DFT (PBEsol) predicts that Ba2MgS2Cl2 [I4/mmm] has an enthalpy of formation of -2.12 eV atom⁻¹. r2SCAN meta-GGA gives La3CuAl3Ge2 [#189] a basal-plane ρe-ph at 300 K of 111.9 uOhm cm, a phonon-limited electrical resistivity ρc at 300 K of 135.3 uOhm cm, a λe-ph of 0.828 and a conduction-electron mean free path at 300 K of 2.495 nm. DFT (PBEsol) gives BaSF [#12] an enthalpy of formation of -2.69 eV atom⁻¹. DFT-LDA predicts that 3R-tantalum diselenide [#160] (at a pressure of 6 GPa) has a density of states within about 0.2 eV of the Fermi energy of 0.776 states/eV per atom and a mean magnitude of the group velocity on the Fermi surface of 2.963 10⁵ m/s. r2SCAN meta-GGA gives V6Ga2C [Immm] a calculated E_gap of 0.00 eV. GFN1-xTB (tight binding) predicts that InGa2N3 [P3m1] (+1.2% biaxial strain in the (0001) plane) has an E_strain of 2.273 meV atom⁻¹ and an average in-plane stress (tensile positive) of 2.059 GPa. HSE06 hybrid DFT gives Sr3Ga2SnPb [#44] a density of states within about 0.2 eV of the Fermi energy of 0.254 states/eV per atom, a polycrystalline shear modulus in the Voigt-Reuss-Hill approximation of 26.53 GPa, a polycrystalline Young's modulus (Hill) of 64.07 GPa, a νH of 0.207, a polycrystalline longitudinal elastic wave velocity vl of 3.629 km/s and a transverse sound velocity vt of the polycrystalline aggregate of 2.205 km/s. PET-OMAD-S+D3(BJ) (machine-learned potential) gives TeSe2 [#5] (remark: doubtful: it relaxed to a cell whose proportions differ from the given one's by over 8%) a V/N of 24.3 Å3/atom. SevenNet-0+D3(BJ) (machine-learned potential) predicts that Sn3GeS2Se6 [#156] has a V/N of 24.1 Å3/atom. Experiment gives MnP (Pnma) a formation enthalpy of -27 kcal/mol (298 K). SevenNet-l3i5 (machine-learned potential) predicts that manganese phosphide [#63] (remark: doubtful: it relaxed to a cell whose proportions differ from the given one's by over 8%) has an enthalpy of formation of -0.40 eV atom⁻¹. r2SCAN meta-GGA gives BaSr3O4 [Pm-3m] a V/N of 18.4 Å3/atom. BEEF-vdW gives WAl3 [#123] (remark: doubtful) a density of states within about 0.2 eV of the Fermi energy of 0.500 states/eV per atom and a mean magnitude of the group velocity on the Fermi surface of 5.682 10⁵ m/s. r2SCAN meta-GGA gives Cu3Sn4 [C2/m] an enthalpy of formation of 0.08 eV atom⁻¹. DFT (PBEsol) gives InGaAl2P4 [P-42m] (+1.6% uniaxial strain along [001]) (remark: without LO-TO splitting) an ω_max(Γ) of 420 cm⁻¹. r2SCAN meta-GGA gives In4BAs2PSb2 [#8] a mean nearest-neighbour (NN) separation for arsenic of 2.352 Å and a mean nearest-neighbour (NN) separation for phosphorus of 2.551 Å. r2SCAN+D3(BJ) predicts that YFI2 [#194] (under biaxial strain of +3% in the (11-20) plane, other dimensions fixed) (remark: without LO-TO splitting) has an ω_max(Γ) of 296 cm⁻¹. DFT (PBEsol) gives Ga2Al3O8 [#12] an enthalpy of formation of -2.44 eV atom⁻¹. DFT (PBEsol) gives Fr2Na3I2Cl3 [#8] a calculated density of 4.081 g/cm³, an average distance from each atom to its closest neighbor of 2.935 Å, an a of 16.05 Å, a cell parameter along the b axis of 4.682 Å, a c-axis lattice parameter of 10.99 Å and a lattice angle β of the conventional cell of 120.5 deg. DFT (PBEsol) predicts that GaAlN2 [R-3m] (at 6 GPa) has a calculated E_gap of 2.48 eV. HSE06 hybrid DFT gives Ba2ScO3Cl [#129] a calculated E_gap of 4.95 eV. LAK predicts that CaCd3Zn [#107] has a density of states within about 0.2 eV of the Fermi energy of 0.447 states/eV per atom. Experimentally, CdF2 (Fm-3m) has a band gap of 8.0 eV (approximate value). HSE06 hybrid DFT gives cadmium fluoride [#136] a calculated E_gap of 4.96 eV. DFT (PBEsol) gives MgCd3SeTe3 [#25] (uniaxially strained by +1% along [010]) (remark: doubtful) a static εr of 10.7. r2SCAN+D3(BJ) gives InSbCl6 [#149] an a of 6.601 Å, a c-axis lattice parameter of 6.031 Å, a calculated density of 3.278 g/cm³ and an average distance from each atom to its closest neighbor of 2.552 Å.